Formula	Symmetry	Case	Theory	Mean atomic volume [Å³/atom]
Co<sub>2</sub>PdSn<sub>4</sub>	R-3m, no. 166	ε<sub>biax</sub> = +2.25% in the (0001) plane	HSE03	19.1